First-principles data

| formula | system | method | remark | result |
|---|---|---|---|---|
| hcp-Ru(0001)/fcc-Ir(111) heterointerface | listed from the bottom up, strained by up to 0.3%, each crystal's close-packed rows turned from the last one's by 22° | DFT (r2SCAN) | an idealized interface | net Bader charge per area of the lower Ru 2.0 e/nm²; net Bader charge per area of the upper Ir -2.0 e/nm² |
| hcp Ru(0001) / one sheet of h-BN / hcp Ru(0001) junction | from the bottom layer upward, supercells of 13:16:13 surface cells, maximum applied strain 1.4%, layer-to-layer rotations of 14° then 14° in the close-packed rows, zigzag rows for the sheet | r2SCAN+rVV10 | an idealized interface; a layer is distorted or partly rebuilt | net Bader charge per area of the lower Ru 0.8 e/nm²; net Bader charge per area of the h-BN -1.5 e/nm²; net Bader charge per area of the upper Ru 0.7 e/nm² |
| hcp Ru(0001) / Y-terminated C15 Al2Y(111) junction | listed bottom to top, 4:1 surface-cell match, strain ≤ 1.3%, close-packed rows parallel | DFT (r2SCAN) | an idealized interface | net Bader charge per area of the lower Ru -10.9 e/nm²; net Bader charge per area of the upper Al2Y 10.9 e/nm² |
| the hcp Ru(0001) / fcc Rh(111) junction | the lowest in energy of 3 small samples, listed from the bottom up, strained by up to 0.3%, close-packed rows parallel, with about 50% of the atoms exchanged at random between the two interfacial planes | DFT (r2SCAN) | the mixing is imposed, and needn't be stable | net Bader charge per area of the lower Ru 2.5 e/nm²; net Bader charge per area of the upper Rh -2.5 e/nm² |
| the hcp Ru(0001) / 3 atomic planes of N-terminated rock-salt TiN(111) / fcc Rh(111) junction | listed from the bottom up, matched at 9:7:9 surface cells, strained by up to 1.4%, each crystal's close-packed rows turned from the last one's by 19° then 19° | DFT (r2SCAN) | an idealized interface | net Bader charge per area of the lower Ru 6.8 e/nm²; net Bader charge per area of the TiN -9.7 e/nm²; net Bader charge per area of the upper Rh 2.9 e/nm² |
| trilayer of hcp Ru(0001), an Ta-terminated B1 TaN(111) film 3 atomic planes thick, and hcp Ru(0001), listed bottom to top | films in order from the bottom, supercell of 4/3/4 surface cells, strained ≤ 0.3% to match, close-packed rows of each film at 30° then 30° to those of the film below | DFT (r2SCAN) | an idealized interface | net Bader charge per area of the lower Ru -5.9 e/nm²; net Bader charge per area of the TaN 11.8 e/nm²; net Bader charge per area of the upper Ru -5.9 e/nm² |
| Ru(0001)/a-Ti₃SiN₄/Ru(0001) sandwich with a roughly 10 Å melt-quenched Ti₃SiN₄ layer between hcp Ru electrodes | small samples, N = 3, lowest-energy one taken, film stack named from the bottom layer upward, close-packed directions parallel | DFT (r2SCAN) | a learned potential made the glass | net Bader charge per area of the lower Ru -2.8 e/nm²; net Bader charge per area of the Ti3SiN4 5.6 e/nm²; net Bader charge per area of the upper Ru -2.8 e/nm² |
| hcp Ru(0001) capped with MnP-type PdSi(010) | sequence from the lowest layer up, 16:3 near-coincidence of surface cells, strains within 1.6%, 9° rotation between one crystal's close-packed rows and the next's | DFT (r2SCAN) | an idealized interface; a lower structure may exist | net Bader charge per area of the lower Ru -2.0 e/nm²; net Bader charge per area of the upper PdSi 2.0 e/nm² |
| hcp Ru(0001) / B32 LiAl(110) junction | sequence from the lowest layer up, 14:3 near-coincidence of surface cells, strains within 2.2%, 4° rotation between one crystal's close-packed rows and the next's | DFT (r2SCAN) | an idealized interface; a lower structure may exist | net Bader charge per area of the lower Ru -10.7 e/nm²; net Bader charge per area of the upper LiAl 10.7 e/nm² |
| hcp Ru(0001) / 4 atomic planes of CsCl-type RuAl(110) / hcp Ru(0001) junction | listed bottom to top, 15:8:15 surface-cell match, strain ≤ 2.6%, close-packed rows parallel | DFT (r2SCAN) | an idealized interface | net Bader charge per area of the lower Ru -3.0 e/nm²; net Bader charge per area of the RuAl 6.0 e/nm²; net Bader charge per area of the upper Ru -3.0 e/nm² |
| the hcp Ru(0001) / B20 PdAl(001) junction | listed from the bottom up, matched at 15:4 surface cells, strained by up to 1%, each crystal's close-packed rows turned from the last one's by 7° | DFT (r2SCAN) | an idealized interface | net Bader charge per area of the lower Ru -4.2 e/nm²; net Bader charge per area of the upper PdAl 4.2 e/nm² |